Simulation summary

With DFT-HSE06, we obtain for an O atom in an interstitial position near the boundary between monoclinic ZrO2(001) and amorphous SiO2 (depth of 4.1 Å in amorphous SiO2 from interface 1, 2 Si neighbor(s) in charge state 0, 2 Si neighbor(s) in charge state -2) (remark: one site in one model; includes a wider rearrangement of the stack; the defect moves or rebonds away from this site; not converged with the cell's size; its depth differs with its charge; this method missed its lab check) a transition level above valence band of monoclinic ZrO2 (0/-2) of 2.78 eV, a transition level below conduction band of monoclinic ZrO2 (0/-2) of 2.43 eV, a transition level above valence band of amorphous SiO2 (0/-2) of 3.33 eV and a transition level below conduction band of amorphous SiO2 (0/-2) of 4.14 eV.